First-principles data

We ran r2SCAN on Mg3Pd2Sr4 (space group C2/m, No. 12) and found that its DOS at the Fermi level is 0.65 per eV per atom.
When Nb5RhTi2 (space group Pbam, No. 55) is calculated with r2SCAN, the DOS at the Fermi level is 1.19 per eV per atom.
When Mg4ZnGa2 (space group Cmcm) is calculated with r2SCAN, the DOS at the Fermi level is 0.31 per eV per atom.
When Al2Ni5Ti (space group I4/mmm, No. 139) is calculated with r2SCAN, the DOS at the Fermi level is 0.34 per eV per atom.
We ran r2SCAN on HfMnRuZr (space group P4mm, No. 99) and found that its DOS at the Fermi level is 0.74 per eV per atom.
When Ba2Ag2In3 (space group C2/m) is calculated with r2SCAN, the DOS at the Fermi level is 0.52 per eV per atom.
When CaYCuAu (space group Amm2) is calculated with r2SCAN, the DOS at the Fermi level is 0.62 per eV per atom.
We ran r2SCAN on Hf2SnTa (space group P4/mmm, No. 123) and found that its DOS at the Fermi level is 0.55 per eV per atom.